Task: estimate the DD-RSH-CAM result for S on P's site in FeSi4P4 (P1) (site 1a at 0.16 0.01 0.31).
Answer: transition level above valence band (+1/0) 1.41 eV and transition level below conduction band (+1/0) 0.04 eV

Task: estimate the r2SCAN+rVV10 with HSE06 band edges result for Ca vacancy in CaLaAgTe3 (P21/m) (in the growth that favours it most).
Answer: formation energy with Fermi level at valence band top (charge +2) 1.92 eV, formation energy with Fermi level at valence band top (charge -1) 2.08 eV and formation energy with Fermi level at valence band top (charge -2) 2.44 eV

Q: What does HSE06 give for BiAsS3(101) surface (No. 62) (terminated by S over AsS and S, from the bulk band edges)?
A: The ionization potential is 6.31 eV.

Q: What does HSE06 give for interstitial B diffusion in α-quartz silica (charge state +3) (remark: this method missed its lab check)?
A: The migration barrier (along [0 0 1]) is 0.75 eV.

Task: estimate the r2SCAN+rVV10 with HSE06 band edges result for S vacancy in Ta2PdS6 (C2/m) (site 4i at 0.34 0 0.46, in the growth that favours it most) (remark: further charges may be stable).
Answer: formation energy with Fermi level in mid gap 1.23 eV

Task: estimate the r2SCAN with HSE06 band edges result for Ni replacing Sc (Ni(Sc)) in ScInS2 (No. 166) (Δμ at the growth limit of lowest defect ΔHf) (remark: further charges may be stable).
Answer: formation energy with Fermi level at valence band top (charge -1) 2.04 eV, formation energy with Fermi level at valence band top (charge -2) 2.46 eV and formation energy with Fermi level at valence band top (charge -3) 2.72 eV

Task: estimate the r2SCAN with HSE06 band edges result for a N vacancy (V(N)) in scandium carbodiimide (Sc2(CN2)3) (No. 167) (remark: further charges may be stable).
Answer: unpaired electrons (charge +1) 0.00, unpaired electrons (charge 0) 1 and unpaired electrons (charge -1) 2

Q: What does HSE06 give for the F-vacancy pair (F(O)–V(Sc)) in cubic scandium oxide (remark: the host may rearrange around F_O–v_Sc(+2); the host may rearrange around v_Sc(+2); a lower state of v_Sc(+2) may be missing)?
A: The binding energy (positive if they attract) (Fermi level at the host's own trapped hole's level) is 0.11 eV.

Task: estimate the HSE06 result for interstitial H in Sr3ZnPdO6 (R-3c).
Answer: transition level above valence band (+1/0) 2.28 eV, transition level below conduction band (+1/0) 1.54 eV, transition level above valence band (0/-1) 2.87 eV and transition level below conduction band (0/-1) 0.95 eV

Q: What does r²SCAN give for a neutral Ga vacancy (V(Ga)) in La2Au4Ga3Al (No. 115) (2g site at (0, 0.5, 0.87), under Ga-rich conditions)?
A: The formation energy is 1.63 eV.

Q: What does r2SCAN with HSE06 band edges give for In vacancy in InGaO3 (R-3) (in the growth that favours it most) (remark: further charges may be stable)?
A: The formation energy with Fermi level at valence band top (charge +2) is 2.12 eV, the formation energy with Fermi level at valence band top (charge +1) is 3.38 eV, the formation energy with Fermi level at valence band top (charge -1) is 6.89 eV, the formation energy with Fermi level at valence band top (charge -2) is 8.48 eV and the formation energy with Fermi level at valence band top (charge -3) is 10.75 eV.

Q: What does r2SCAN+rVV10 give for Na(CH4ON2)Cl·H2O(20-1) surface (No. 5) (terminated by H over O, H and H, from the bulk band edges)?
A: The electron affinity is 1.74 eV.